Simulation summary

crystal & space group & case & functional & remark & result \\
\hline
(0 1 0) ordered Bi2S2.5Se0.5 surface & C2/m & film thickness 8.1 Å & DFT (LDA) & - & electron affinity (EA) 4.79 eV \\
Hf2Ge & I4/mcm & Ti substituting for Hf, 1 in 16 & SevenNet-0 (machine-learned potential) & - & energy of substitution 0.25 eV \\
Cs2KRbMg2Cd2Sb4 & Fmm2 & - & SCAN & - & me* 0.14 mₑ \\
Au5Ga2Pb2 & C2/m & - & PET-MAD-S 1.6 (machine-learned potential) & - & Hill-averaged shear modulus GH 13.40 GPa; Young's modulus (Voigt–Reuss–Hill average) 37.84 GPa; maximum zone-centre vibrational frequency of the computational cell 179.9 cm-1; Voigt-Reuss-Hill Poisson ratio ν_VRH 0.412; polycrystalline longitudinal sound velocity 2.604 km/s; shear sound speed (polycrystalline) 1.007 km/s \\
(1 1 0) ordered TiIn0.5Ga0.5 surface & P4/mmm & film thickness 8.1 Å & DFT-r2SCAN & - & surface energy γ 1.47 J m-2 \\
YSc2Al6 & P6/mmm & (10-10) surface, 13.4 Å film & PET-OMat-S (machine-learned potential) & - & surface energy γ 1.14 J m-2 \\
NbCuIn2 & P4/mmm & neutral In-on-Nb antisite, 32-atom cell & HSEsol & - & electronic density of states near the Fermi level (within about 0.4 eV) 0.300 states/eV per atom \\
(1 1 0) CsH2N surface & P21/m & film thickness 9.6 Å & HSE12s & - & calculated Eg 2.86 eV \\
(11-20) PtAg2Cu3 surface & R3m & film thickness 5.4 Å & DFT-HSE06 & doubtful & electronic density of states near the Fermi level (within about 0.2 eV) 0.239 states/eV per atom \\
La3Au2Cu4 & C2/m & neutral La-on-Au antisite, 27-atom cell, from the pure elements & DFT-PBEsol & - & defect formation enthalpy ΔHf 2.11 eV \\
ScZr3Cu4 & P4/mmm & - & DFT-HSE06 & - & calculated Eg 0.00 eV \\
BaMg2FeH8 & P-3m1 & gallium substitutional on magnesium, site fraction 1/6 & DFT (LDA) & doubtful & net μ_spin per cell 0.004 Bohr magnetons; maximum spin magnetic moment on a single atom 0.000 Bohr magnetons \\
(10-11) Pt3Cu2 surface & R-3m & film thickness 9.4 Å & DFT-r2SCAN & - & average nearest-neighbor distance ⟨dNN⟩ 2.560 Å; film thickness (nucleus to nucleus) 8.343 Å; shortest interatomic distance 2.494 Å \\
BiTaO4 & Pnc2 & - & DFT-HSE06 & - & a 5.446 Å; cell length b 5.277 Å; unit-cell parameter c 5.739 Å \\
Mg3RhCu2 & - & (110) film, about 9 Å thick, with In for the outermost Mg & DFT-HSE06 & - & vacuum work function 4.43 eV \\
Mn2FeSn3 & Cmmm & Zn substituting for Sn (site 1 of 2), 1 in 18 & DFT-HSE06 & - & electronic density of states near the Fermi level (within about 0.4 eV) 0.332 states/eV per atom; spin polarisation near the Fermi level 0.67 %; net μ_spin per cell 61.32 Bohr magnetons; maximum spin magnetic moment on a single atom 4.092 Bohr magnetons \\